Simulation summary

r²SCAN gives the (100) surface of orthorhombic TiNbO₄ (titanium niobium oxide) (space group Pmma, no. 51) (film 3.9 angstroms in thickness) a work function φ of 3.75 eV.
GGA-PBEsol gives the (112̄0) surface of hexagonal TaNiCu intermetallic (space group P6̄m2, no. 187) (film 6.2 angstroms in thickness) a N(E) within ~0.2 eV of EF of 1.118 states/eV per atom.
r²SCAN gives the (101) surface of tetragonal FMnRaSb (space group P4/nmm, no. 129) (film 8.2 angstroms in thickness) (remark: not the ground state) a N(E) within ~0.2 eV of EF of 0.247 states/eV per atom, a spin polarisation of the electronic states near the Fermi level of -81.37 % and a largest atomic spin magnetic moment of 4.544 Bohr magnetons.
r²SCAN gives Al substituting for Pb (6-fold site) in PbS (space group P21/m) (1 in 16) a calculated width of the largest electronic gap close to EF of 1.142 eV and a calculated energy separation between the highest filled and lowest empty states of 0.000 eV. In experiments on undoped PbS (phase not stated), the band gap is 0.41 eV (direct, bulk).
r²SCAN+D3(BJ) gives a neutral H interstitial in SrMg5 (space group P6/mmm) (72-atom cell, Mg-rich) (remark: doubtful: it includes the strain energy of another functional's geometry) an E_form of -0.27 eV.
HSE predicts that the (100) surface of HgZn2SSe2 (space group I-4m2) (4.0 Å film) has a conduction band minimum below the vacuum level of 3.32 eV.
GGA-PBEsol gives orthorhombic Pb₂SeTe (space group Pmn2₁, no. 31) a unit cell dimension a of 4.437 Å, a unit-cell edge length b of 12.56 Å and a lattice constant c of 4.452 Å.
HSE gives Mn_Ni (site 4 of 4) in trigonal Ru₄IrNi₂ intermetallic (space group P3m1, no. 156) (Mn doping level: 25%) a N(E) within ~0.4 eV of EF of 0.651 states/eV per atom.
GGA-PBEsol predicts that Zr4PtZn (space group C2/m) has a unit cell dimension a of 11.30 Å, a unit-cell edge length b of 3.311 Å, a lattice constant c of 6.521 Å, a calculated density of 8.871 g/cm^3, a mean NN distance of 2.864 Å and a conventional unit-cell parameter β of 106.4 °.
MS1 predicts that the (100) surface of NbW (space group P4/nmm) (11.3 Å film) has a work function φ of 4.53 eV.
MACE-MPA-0 (machine-learned potential) predicts that neutral V_O (site 1 of 4) in monoclinic CuO₇P₂Pd (space group C2, no. 5) (33-atom supercell, referenced to the pure elements) (remark: not the ground state) has an E_form of 3.92 eV.
MN15 gives rhombohedral Sr₈SnPbO₁₂ (strontium tin lead oxide) (space group R3̄, no. 148) a median optical transition energy E_med of 11.79 eV.
GGA-PBEsol gives tetragonal FrK₂NbO₄ (francium potassium niobium oxide) (space group I4̄2m, no. 121) an elastic stiffness constant C13 of 25.02 GPa, an elastic stiffness constant C33 of 33.07 GPa, an elastic stiffness constant C44 of 10.39 GPa, a Voigt-Reuss-Hill Poisson ratio ν_VRH of 0.355, a longitudinal acoustic velocity (polycrystalline average) of 3.228 km s⁻¹ and a transverse acoustic velocity vT in polycrystalline form of 1.532 km s⁻¹.
DFT-LDA gives P_As (next to 6 Zr) in trigonal AsHfSbZr (space group P3̄m1, no. 164) (1 out of 8) a N(E) within ~0.4 eV of EF of 0.314 states/eV per atom.
HSE predicts that In_Ge in tetragonal GeSiTa₂V₂ (space group P4mm, no. 99) (1 out of 4) (remark: doubtful: it includes the strain energy of another functional's geometry) has a substitution energy of 2.44 eV.
r²SCAN+rVV10 gives hexagonal LaYNi₄Ga₂ intermetallic (space group P6̄m2, no. 187) a N(E) within ~0.4 eV of EF of 0.602 states/eV per atom.